At the SOGGA level, Pt$_2$Ir$_2$La$_2$P$_3$ (I$\bar{4}$m2) (remark: doubtful: it includes the strain energy of another functional's geometry) shows an energy of formation of -1.17 eV/atom. At the rMS-RPBEl level, EuRbS$_2$ (R$\bar{3}$m) shows a density of states within about 0.4 eV of the Fermi level of 1.007 states/eV per atom, a spin polarisation near the Fermi level of 98.37 % and a largest spin moment on one atom of 6.223 μB. At the SOGGA11 level, Mo-site Mn (site 2 of 2) in beta-magnesium molybdate (C2/m) (substitution level 1/4) shows a net spin moment of the cell of 1 μB and a largest spin moment on one atom of 0.726 μB. At the HSE12s level, the (11-20) surface of Fe5Si (P-3m1) (5.9 Å film) (remark: doubtful) shows a work function of 4.62 eV. According to PET-OMat-S (machine-learned potential), SnCu$_2$Au$_2$ (P4/mbm) (remark: without LO-TO splitting) has a top optical phonon of 198 cm-1. According to r2SCAN+SOC, PtIrBa$_6$(11$\bar{2}$0) surface (R$\bar{3}$) (thickness t = 11.4 Å) has a work function of 2.18 eV. According to PBEsol, ordered Ba$_{1.5}$Ca$_{0.5}$Mg (P4/mmm) has an elastic constant C33 of 20.10 GPa, an elastic constant C44 of 16.63 GPa, a Poisson's ratio (Hill average) of 0.232, a longitudinal speed of sound in a polycrystal of 2.980 km/s, a transverse speed of sound in a polycrystal of 1.761 km/s and an elastic Debye temperature of 165.9 K. At the HSE06 level, a neutral H interstitial in Ti2WGe2 (P4/mbm) (30-atom cell) shows a density of states within about 0.4 eV of the Fermi level of 0.321 states/eV per atom.